Formula  Space group  System  Method  Remark  Result
amorphous 3:1:2 indium-gallium-zinc oxide  -  O atom (bonded to 3 In; 2.83 Å from the defect) at interstitial H (charge -1; as a hydroxyl; nearest metals Ga at 2.6 Å, In at 2.7 Å, In at 2.7 Å, Zn at 2.8 Å and Zn at 2.8 Å)  DFT (r2SCAN)  such values missed their lab check; a learned potential made the glass; metals trap two of the electrons, and in HSE06 such forms are almost never as stable as charge +1; includes a lasting rearrangement of the glass  quadrupole coupling C_Q of ¹⁷O 4.84 MHz; field-gradient asymmetry η 0.59
interstitial O near the interface of amorphous HfO2 on amorphous In2O3  -  3.0 Å into the amorphous HfO2 from interface 2, bonded to 3 Hf + 1 O at charge 0, bonded to 3 Hf at charge -2  hybrid DFT (HSE06)  one site in one model; this method missed its lab check  transition level above valence band of amorphous In2O3 (0/-2) 1.79 eV; transition level below conduction band of amorphous In2O3 (0/-2) 0.25 eV; transition level above valence band of amorphous HfO2 (0/-2) 1.81 eV; transition level below conduction band of amorphous HfO2 (0/-2) 3.75 eV
CH3CCC(CH3)O on Al/Rh-terminated RhAl(110) with 5.9 preadsorbed O atoms/nm²  -  periodic surface cell of 1.01 square nanometres  r²SCAN+rVV10//rev-vdW-DF2  the same calculation in rev-vdW-DF2 missed its lab check on clean surfaces; the surface itself rearranges  adsorption energy (negative if bound) -3.50 eV; change in adsorption energy from the clean surface (positive if weaker) -0.46 eV
melt-quenched amorphous InGaZnO4 (quench rate 3 K/ps)  -  Ga atom (with a share of the trapped electrons; neighbours O at 1.86, 1.87 and 1.91 Å; nearest metal In at 2.64 Å; 2.58 Å from the defect) at an O vacancy holding one H (charge -1; as H on metal; the missing O was bonded to 1 In, 1 Ga and 1 Zn; nearest metals Zn at 1.7 Å, In at 2.0 Å, Ga at 2.6 Å, Ga at 3.4 Å and Ga at 3.6 Å)  LAK ΔSCF on r²SCAN geometries  not checked against measurements; a learned potential made the glass; metals trap two of the electrons, and in HSE06 such forms are almost never as stable as charge +1; without the cell's charged background, about 0.2 eV higher per unit of positive charge  core-level Ga 2p binding-energy shift (relative to its element's mean in the defect-free film) -0.43 eV
OSG (SiCOH) with one methyl group per three Si atoms (modeled as Si30C10O55H30)  -  reaction Si-O + H2S → Si-SH + H-O of one molecule with one Si-O bond, minimum over the sampled bonds of this type  PBE0-D3(BJ) on r²SCAN+rVV10 geometries  the same calculation in r2SCAN+rVV10 missed its lab check on reaction energies; the glass is a bond-switching model  reaction energy (from the free gas and the empty glass, negative if favourable) -0.14 eV
aluminum nitride (AlN)  -  H–B defect pair (H_i–B_Al), charge 0, spin 1/2, about Cs symmetry, nucleus: Al with 4 N at 1.88 to 1.92 Å and 1 B at 2.46 Å, 2.46 Å from the atom with the most spin, mean of 2 alike  hybrid DFT (HSE06)  this charge is never the stable one; the isotropic part lacks core polarization  principal ²⁷Al hyperfine value (smallest in size) 0.50 MHz; principal ²⁷Al hyperfine value (middle in size) -13.8 MHz; principal ²⁷Al hyperfine value (largest in size) -14.2 MHz
Cr/Pd(111) (single adatom, B step, triangular microfacet)  -  -  transition-state theory on r²SCAN+rVV10 with PBEsol's prefactor  this method missed its lab check on barriers; the adatom is metastable, as it's lower once it enters or rearranges the surface; the slab's magnetism may be an artefact  rate per path of descending the step by a hop (25 °C) 30 s⁻¹; rate per path of descending the step by a hop (100 °C) 4700 s⁻¹; rate per path of descending the step by a hop (250 °C) 1.5e+06 s⁻¹; rate per path of descending the step by a hop (400 °C) 3.7e+07 s⁻¹
SiC  No. 216  boron on the carbon sublattice at the C-core Lomer dislocation, Burgers vector 1/2⟨110⟩, line along ⟨110⟩, glide plane (001), core structure: 5/7 ring, one defect per 12.3 Å of line  DFT (r2SCAN)  not checked against measurements; the crystal between the cell's cores is strongly sheared  transition level above the bulk valence band (+1/0, at the core) 0.49 eV; transition level above the bulk valence band (0/-1, at the core) 0.87 eV; transition level above the bulk valence band (+1/0, in the bulk) 0.03 eV; transition level above the bulk valence band (0/-1, in the bulk) 0.42 eV
amorphous Ga-Zn oxide (Ga:Zn = 1:1)  -  O atom (of a hydroxyl; neighbours Zn at 1.94 Å (which has 4 O), Zn at 2.08 Å (4 O), Zn at 2.20 Å (4 O); H at 0.968 Å; 0.97 Å from the defect) at interstitial H (charge +1; as a hydroxyl; nearest metals Zn at 2.3 Å, Zn at 2.4 Å, Zn at 2.4 Å, Zn at 2.6 Å and Ga at 3.6 Å), 1 eV broadening, energy scale calibrated to ZnO's measured peak  LAK with a full core hole on r²SCAN geometries  such values missed their lab check; a learned potential made the glass  onset of the O K-edge absorption (where the cross-section reaches 0.25 Mb) 533.13 eV; centroid of the O K-edge absorption (over 528 to 548 eV) 539.08 eV; peak energy of the O K-edge absorption (1st of 2 peaks) 535.8 eV; peak energy of the O K-edge absorption (2nd of 2 peaks) 541.2 eV
Al adatom on Rh(111)  -  -  r²SCAN+rVV10  this method missed its lab check on metal adatoms; the slab's magnetism may be an artefact  adsorption energy from the free atom (negative if bound) -4.746 eV
protonolysis reaction YCl3(g) + HCOOH(g) → Y(HCOO)Cl2(g) + HCl(g)  -  -  r²SCAN-D4//ωB97X-D3(BJ)  the same calculation in ωB97M-V missed its lab check on activation energies; the saddle lies below the separated products  activation enthalpy at 298 K (from separated reactants, singlet path) -87.9 kJ/mol
initially bare amorphous HfO2, then modified (O replaced by 2 Cl: 7.5 per nm²)  -  recoil ejection of HfCl4 from the surface, kick along the outward normal to the group HfCl4 as a whole with ligands that it shared with its neighbours, which has 2 Hf-Cl and 1 Cl-Hf bonds to the surface and whose Hf lies 1.39 Å below the highest atom, 1.19 nm² cell at 0 K, one trajectory after a recoil of 5.693 eV  r²SCAN molecular dynamics  a learned potential made the glass  magnetic moment within the HfCl4's atomic spheres (at 29.04 fs) 0.00 μB; magnetic moment within the HfCl4's atomic spheres (at 59.04 fs) 0.00 μB; magnetic moment within the HfCl4's atomic spheres (at 95.04 fs) 0.00 μB; magnetic moment within the HfCl4's atomic spheres (at 131.04 fs) 0.00 μB; magnetic moment within the HfCl4's atomic spheres (at 167.04 fs) 0.00 μB; magnetic moment within the HfCl4's atomic spheres (at 206.04 fs) 0.00 μB
OH-terminated α-cristobalite SiO2(101) with 4.9 single Si-OH groups per nm²  -  band of the O-H stretch of weakly hydrogen-bonded OH bonded to Si (2 modes per cell) at the reacting site before the step Zn-O-H* + HfCl4 → Zn-O-HfCl3* + HCl (earlier: ZnMe2 binds at O-H and loses Me as CH4, then H2O replaces the grafted group's Me with OH, releasing CH4), slab model with a cell area of 1.6 nm²  r²SCAN+rVV10  not checked against measurements  infrared intensity (per cell, field normal to the surface) 35 km/mol
ordered Hf0.5Zr0.5O2  No. 7  H–F defect pair (H_i–F_O), at an O site coordinated by 1 Hf and 2 Zr (mean distance 2.11 Å), magnetic moment 1 μB in charge state -1 and 0 μB in charge state -2  DD-r²SCAN  one charge is never the lowest (negative U); from an extrapolated curve; such values missed their lab check  relaxation energy (charge -2, from the geometry of charge -1) 2.29 eV
reaction Ni(CH3N(CH3)CH2C(CH3)O)* → Ni* + CH3N(CH3)CH2C(CH3)O* on Ni/Si-terminated NiSi(010) (axes b < a < c)  -  -  harmonic transition-state theory on rev-vdW-DF2  this method missed its lab check on barriers; the barrier may be too low, as DFT didn't follow the whole path  log10 of the forward rate constant in s⁻¹ (200 °C) 5.7; log10 of the forward rate constant in s⁻¹ (300 °C) 7.0; log10 of the forward rate constant in s⁻¹ (400 °C) 7.8; log10 of the backward rate constant in s⁻¹ (300 °C, per site at unit coverages) 5.3
gallium nitride (GaN)  -  Mn–B defect pair (MnGa–BGa), charge -1, spin 5/2, about C1 symmetry, nucleus: Ga with 4 N at 1.90 to 1.97 Å, 3.2 Å from the atom with the most spin  hybrid DFT (HSE06)  the isotropic part lacks core polarization  isotropic ⁶⁹Ga hyperfine coupling a 8.03 MHz; axial ⁶⁹Ga hyperfine coupling b (A∥ = a + 2b) 0.54 MHz